Calculations on Sc4MgZnO8 (F-43m) with DFT (PBEsol) yield a mean electron mass of 0.56 m_e.
With DFT (PBE), we obtain for hexagonal LiIO3 (P63) a mean electron mass of 0.91 m_e.
With PBE+D3, we obtain for a two-dimensional crystal of trigonal Ga2SeS (P3m1) (2-layer stack) (remark: doubtful) a mean electron mass of 0.43 m_e.
Calculations on a two-dimensional crystal of trigonal WSSe (P-3m1) (3-layer stack) with DFT (r2SCAN) yield a mean electron mass of 0.55 m_e.
Calculations on cubic barium titanium tin oxide Ba2TiSnO6 (Fm-3m) with DFT (PBEsol) yield a mean electron mass of 0.47 m_e.
Calculations on a two-dimensional crystal of hexagonal indium gallium sulfide InGaS2 (P63mc) (3-layer stack) with r²SCAN+D3(BJ) yield a mean electron mass of 0.23 m_e.
Calculations on a two-dimensional crystal of Pb4SO3 with DFT (PBEsol) yield a mean electron mass of 0.40 m_e.
Calculations on a two-dimensional crystal of monoclinic hafnium zirconium sulfide Hf2ZrS6 (C2/m) (1 monolayer) with PBE+D3(BJ) (remark: doubtful) yield a mean electron mass of 0.44 m_e.
With DFT (LDA), we obtain for Ge2SSe (P21/m) a mean electron mass of 0.24 m_e.
Calculations on rhombohedral Li2Sc2Te3Se (R3m) with DFT (PBEsol) yield a mean electron mass of 1.61 m_e.
With LDA+U, we obtain for Ba2SrCaTi4O12 (I4/mmm) a mean electron mass of 0.59 m_e.
Calculations on monoclinic In2GaAl3Sb5As (Cm) with DFT (r2SCAN) yield a mean electron mass of 0.06 m_e.
With PBE+D3(BJ), we obtain for triclinic SnGeSe3S (P1) a mean electron mass of 0.23 m_e.
With PBE+D3(BJ), we obtain for a two-dimensional crystal of trigonal In2SeS (P-3m1) (1 monolayer) a mean electron mass of 0.22 m_e.
With DFT (LDA), we obtain for tetragonal Li2BrCl (P4/mmm) (remark: doubtful) a mean electron mass of 0.39 m_e.
Calculations on Li2CS2O (Cc) with DFT (PBE) yield a mean electron mass of 1.70 m_e.